We ran PW6B95-D3(BJ)//ωB97X-D3(BJ) on the reactant complex of the gas-phase reaction MoH2Cp2 + Si(OOH)(OSiH3)3 → MoH(OOSi(OSiH3)3)Cp2 + H2 (singlet; second reactant: a molecular model of a hydroperoxide; surface modeled: silica) (remark: not checked against measurements) and found that its enthalpy at 298 K relative to the separated reactants is -55.1 kJ/mol.

When a W atom occupying a Hf lattice site in o-HfO2 [Pca2_1] (charge -2, spin 1, about C1 symmetry, nucleus: Hf with 8 O at 2.03 to 2.76 Å, 3.7 Å from the atom with the most spin) is calculated with r2SCAN on HSE06 geometries (remark: hardly checked against measurements for such a metal; this charge is never the stable one; the electron may be partly the host's own; the isotropic part lacks core polarization), the isotropic ¹⁷⁷Hf hyperfine coupling a is 7.59 MHz and the axial ¹⁷⁷Hf hyperfine coupling b (A∥ = a + 2b) is 0.23 MHz.

We ran DFT-HSE06 on Hf on Al's site next to Ti on Al's site in wurtzite AlN [P63mc] (in its lowest form at each charge) (remark: the spin is unsure; not checked against measurements) and found that its change in formation energy at a hydrostatic volume change of -1.5% (charge -1, Fermi level at the valence band top) is 325 meV, its change in formation energy at a hydrostatic volume change of +1.5% (charge -1, Fermi level at the valence band top) is -318 meV, its change in formation energy at -2% biaxial strain in the (001) plane (charge -1, Fermi level at the valence band top) is 820 meV, its change in formation energy at +2% biaxial strain in the (001) plane (charge -1, Fermi level at the valence band top) is -930 meV, its change in formation energy at -1% strain under uniaxial stress along [100] in the most favourable orientation (charge -1, Fermi level at the valence band top) is 114 meV and its change in formation energy at +1% strain under uniaxial stress along [100] in the most favourable orientation (charge -1, Fermi level at the valence band top) is -190 meV.

When the O-Si pair (O_P–Si_Ga) in zinc-blende GaP (charge 0, Cs symmetry, local vibrational mode: the 3rd highest of 6) is calculated with DFT-r2SCAN, the harmonic wavenumber is 442 cm-1, the harmonic wavenumber (64-site cell, one k-point) is 439 cm-1, the harmonic wavenumber (¹⁸O in place of ¹⁶O at the defect's O) is 440 cm-1 and the harmonic wavenumber (³⁰Si in place of ²⁸Si at the defect's Si) is 436 cm-1.

When the etch step (*NH)SiF3 + HF(g) + H2O(g) → *NH2 + H2O(g) + SiF4(g) (HF breaking the last Si-N back bond, with H2O as the proton's relay) on single-silanol-terminated (101) surface of α-cristobalite SiO2 with a hydroxyl density of 4.9 nm⁻² (1.63 nm² surface cell) is calculated with HSE06-D3(BJ)//r2SCAN+rVV10 (remark: r2SCAN+rVV10 missed its lab check on barriers; a lower path may exist; the reference surface relaxed to a lower form), the transition-state energy (relative to the separated reactants) is -0.22 eV.

We ran PBEsol on HSE06 geometries on a vanadium atom occupying a Hf lattice site in hafnon (HfSiO4) (charge -1, spin 1, about Cs symmetry, nucleus: Hf with 8 O at 2.10 to 2.29 Å, 3.52 Å from the atom with the most spin) and found that its net spin on the atom (in its Voronoi cell) is 0.004 electrons.

We ran DFT-r2SCAN on a vacant O site near the interface of the ZrO2/SiO2 stack on the (001) face of Si (0.1 Å into the a-SiO2 layer from interface 3, its second interface with ZrO2, bonded to 3 Zr) (remark: one site in one model; shallow levels aren't counted) and found that its stable charge with the Fermi level at the VBM of Si is 1 e and its stable charge with the Fermi level at the CBM of Si is 0.00 e.

We ran ωB97X-D3(BJ) on the pre-reactive complex for gas-phase ligand exchange between WO(CH3)F3 and Al(CH3)3 to form WO(CH3)2F2 and Al(CH3)2F (calculated as a singlet) and found that its Al-F distance (bond that the reaction forms) is 3.75 Å and its Al-F Mayer bond order (bond that the reaction forms) is 0.00.

We ran DFT-r2SCAN on an O atom (bonded to 1 Ga and 2 Zn; 2.85 Å from the defect) at an O vacancy holding one H (charge +1; as H on metal; the missing O was bonded to 1 Ga and 3 Zn; nearest metals Ga at 1.8 Å, Zn at 2.3 Å, Zn at 2.4 Å, Zn at 2.5 Å and Zn at 3.6 Å) in amorphous Ga-Zn-O with Ga:Zn = 1:2 (remark: not checked against measurements; a learned potential made the glass; without the cell's charged background, about 0.2 eV higher per unit of positive charge; with the core hole its sign may differ) and found that its initial-state O 1s binding-energy shift (relative to its element's mean in the defect-free film) is -0.17 eV and its initial-state O 1s binding-energy shift (relative to the same atom without the defect) is -0.27 eV.

When O_i point defect near the interface of a-HfO2 on a-InGa3Zn2O8 (located 1.1 Å inside the amorphous InGa3Zn2O8 layer from interface 1, coordinated by 1 Hf + 1 O at charge +2 and by 1 Ga + 1 Hf + 1 In at charge -2) is calculated with TASK (remark: one site in one model; a metastable level in HSE06; the glass itself may hold the carrier; includes a wider rearrangement of the stack; not converged with the cell's size; the same calculation in HSE06 missed its lab check), the transition level above valence band of amorphous InGa3Zn2O8 (0/-1) is 0.78 eV and the transition level above valence band of amorphous InGa3Zn2O8 (-1/-2) is 0.51 eV.

When an O atom (bonded to 3 Ga; to 4 Ga without the defect; 3.94 Å from the defect) at an O vacancy (charge +2; the missing O was bonded to 2 Ga and 1 Zn; nearest metals Ga at 1.9 Å, Ga at 2.2 Å, Zn at 2.5 Å, Ga at 3.4 Å and Ga at 3.5 Å) in amorphous Ga-Zn-O with Ga:Zn = 2:1 is calculated with DFT-r2SCAN (remark: not checked against measurements; a learned potential made the glass; without the cell's charged background, about 0.2 eV higher per unit of positive charge; with the core hole its sign may differ), the initial-state O 1s binding-energy shift (relative to its element's mean in the defect-free film) is 0.80 eV and the initial-state O 1s binding-energy shift (relative to the same atom without the defect) is 0.57 eV.

When a Pd atom occupying a Si lattice site in 4H-SiC [P6_3mc] (polytype: 4H, defect charge: +1, total spin: 1/2, Si site: hexagonal, approx. defect point group: C3v) is calculated with r2SCAN on HSE06 geometries, the net spin on all the C atoms is 0.64 electrons, the net spin on all the Pd atoms is 0.26 electrons and the net spin on all the Si atoms is 0.10 electrons.

When an O atom (bonded to 3 In and 1 Zn; 2.73 Å from the defect) at an O vacancy with one H 3.8 Å away (charge -1; as H on metal; the missing O was bonded to 3 In and 1 Zn; the metals nearest to the vacant site are Zn at 1.8 Å, In at 1.8 Å, In at 2.2 Å, Zn at 2.9 Å and In at 3.2 Å) in amorphous In-Zn-O with In:Zn = 2:1 is calculated with DFT-r2SCAN (remark: such values missed their lab check; a learned potential made the glass; it may ionize in a larger cell; metals trap two of the electrons, and in HSE06 such forms are almost never as stable as charge +1), the quadrupole coupling C_Q of ¹⁷O is -2.24 MHz and the field-gradient asymmetry η is 0.32.

We ran r2SCAN+rVV10 on a P adatom on Ir(100) and found that its distance to the nearest Ir atom (at the easiest hop's saddle) is 2.21 Å, its height above the clean surface's outermost atom (at the easiest hop's saddle) is 1.80 Å, its Bader charge (at the easiest hop's saddle) is 0.26 e and its magnitude of its Hirshfeld spin moment (at the easiest hop's saddle) is 0.00 μB.

When the etch reaction FeF3(s) + 3 Hhfac(g) → Fe(hfac)3(g) + 3 HF(g) of FeF3 bulk phase [R-3c] is calculated with RPBE//r2SCAN+rVV10 (remark: only r2SCAN+rVV10 has a lab check's verdict; another spin state is close in energy), the overall reaction energy per atom removed is 0.81 eV.

When the elementary step COOH* → CO2* + H* on CO-covered Rh(211) with 5.6 preadsorbed CO per nm² (surface cell area 1.07 nm²) is calculated with optB88-vdW//rev-vdW-DF2 (remark: not checked against measurements), the reaction energy (each species adsorbed separately) is 0.06 eV.

When Si2H6(ads) → SiH3SiH2(ads) + H(ads) on Mo(321) at an I precoverage of 6.3 nm⁻² (surface cell area 1.11 nm²) is calculated with optB88-vdW//rev-vdW-DF2 (remark: not checked against measurements; the layer rearranges into a higher form than its reference, and a lower one may exist; an adsorbate has partly split; an adsorbed state may be short-lived; it may split as it lands), the reaction energy (each species adsorbed separately) is -0.81 eV.

We ran DFT-r2SCAN on a Fe atom occupying a B lattice site in c-BN (M_tot = 4 μ_B at q = +1, M_tot = 5 μ_B at q = 0, metastable state at q = +1) (remark: a lower electronic state was found; such values missed their lab check) and found that its emission width at 0 K (electron capture at charge +1) is 0.54 eV.

We ran PBE0-D3(BJ)//ωB97X-D3(BJ) on an intermediate of the gas-phase ligand exchange NiCp(NO) + AlH3 → NiH(NO) + AlH2Cp (spin singlet, original and newly formed bonds coexisting) (remark: not checked against measurements; spin-contaminated) and found that its enthalpy at 298 K relative to the separated reactants is -50.7 kJ/mol.

When the Mg-Mg pair (Mg_In–Mg_In) in cubic In2O3 (ground-state configuration in each charge state) is calculated with DFT-r2SCAN (remark: not checked against measurements), the lowest principal value of the elastic dipole (positive if it expands the crystal) (charge 0) is -12.5 eV, the middle principal value of the elastic dipole (positive if it expands the crystal) (charge 0) is -8.1 eV and the highest principal value of the elastic dipole (positive if it expands the crystal) (charge 0) is -4.2 eV.

When an Ag atom occupying a Ga lattice site in monoclinic Ga2O3 (charge -1, spin 1/2, on the Ga site with 6 O at a mean 2.00 Å, about C1 symmetry, nucleus: O with 3 Ga at 1.85 to 2.04 Å and 1 Ag at 2.25 Å, 2.25 Å from the atom with the most spin) is calculated with DFT-HSE06, the isotropic ¹⁷O hyperfine coupling a is -38.2 MHz, the axial ¹⁷O hyperfine coupling b (A∥ = a + 2b) is -13.5 MHz, the quadrupole coupling eQVzz/h of ¹⁷O is -2.80 MHz, the field-gradient asymmetry η is 0.68, the net spin on the atom (in its Voronoi cell) is 0.076 electrons and the net s spin on the atom (in its PAW sphere) is 0.005 electrons.

When the reaction Al(C2H5)(EtCp)* → Al(EtCp)* + C2H5* on Al/Ru-terminated RuAl(110) is calculated with rev-vdW-DF2, the Al-C distance in the transition state (breaking bond) is 2.49 Å, the magnitude of the transition state's imaginary frequency (rigid slab) is 91 cm-1, the net Bader charge on the adsorbate in the transition state is 0.15 e and the zero-point correction to the forward barrier is -0.04 eV.

We ran DFT-r2SCAN on an In atom (bonded to 6 O at 2.15 to 2.35 Å) in amorphous In-Zn-O with In:Zn = 5:1 (quenched structure 3, no defects) (remark: such values missed their lab check, which had only other elements; a learned potential made the glass) and found that its quadrupole coupling C_Q of ¹¹⁵In is 106 MHz and its field-gradient asymmetry η is 0.39.

We ran RPBE//rev-vdW-DF2 on the reaction Si2Cl6* → 2 SiCl3* on Si-terminated tetragonal MoSi2(112) precovered with 2.4 (CH3)3CN per nm² (1.65 nm² cell) (remark: only an estimate, as no saddle converged) and found that its energy of the transition state relative to the gas-phase reactant is 2.71 eV.